We ran PBE0-D3(BJ)//ωB97X-D3(BJ) on CHClBr → CClBr + H (gas phase) (remark: not checked against measurements) and found that its dissociation energy at 0 K is 3.81 eV. We ran RPBE//rev-vdW-DF2 on the reaction AlH2(iPr-amd)* → AlH2* + iPr-amd* on Al/Ni-terminated NiAl(110) (iPr-amd: N,N'-diisopropylacetamidinate) (remark: this method puts whole depositions too far uphill) and found that its reaction energy with each species adsorbed separately is 1.48 eV. We ran HSE06 on oxygen vacancy (V_O) close to the interface between amorphous HfO2 and amorphous InGaZn4O7 (6.7 Å from interface 1 in a-InGaZn4O7, coordinated by 2 Ga and 1 Zn) (remark: one site in one model; shallow levels aren't counted; a lower structure may be missing) and found that its stable charge state across the a-InGaZn4O7 band gap is 2 e. We ran r2SCAN+rVV10 with HSE06 band edges on an interstitial Ti atom in 2H-WS2 (remark: a lower state may be missing; such peaks were too low in GaN) and found that its E_em (radiative h⁺ capture, initial charge +1) is 0.81 eV. When AlMe2(OiPr) adsorbed on bare Ru(0001) (not dissociated, surface concentration 0.99E14 cm-2) is calculated with vdW-DF2 (remark: the same calculation in r2SCAN+rVV10 missed its lab check; counts from the monomer, though the vapour can be largely dimers; at best metastable, as a reacted form is lower in r2SCAN+rVV10), the E_ad (negative values indicate attraction to the surface) is -1.25 eV. When substitutional Ga paired with substitutional In in Si (charge -1, spin 1/2, about C3v symmetry, nucleus: Si with 4 Si at 2.35 to 2.36 Å, 5.78 Å from the atom with the most spin, mean of 3 alike) is calculated with PBEsol on HSE06 geometries (remark: the isotropic part lacks core polarization), the A_iso(²⁹Si) is -13.3 MHz and the ²⁹Si dipolar hyperfine coupling T (A∥ = a_iso + 2T) is -1.93 MHz. We ran ωB97M(2)//PBE0-D3(BJ) on the gas-phase reaction InH2(iPr) → InH3 + propene (remark: not checked against measurements) and found that its one-step enthalpy of the transition state relative to the reactants at 298 K is 145.4 kJ mol⁻¹. When the gas-phase reaction CH3NCHC(CH2)OH → CH2CCHNCH2 + H2O is calculated with rev-vdW-DF2//PBE0-D3(BJ) (remark: the same calculation in ωB97M-V missed its lab check on main-group barriers), the Eyring activation enthalpy at 298 K (single step) is 306.4 kJ mol⁻¹.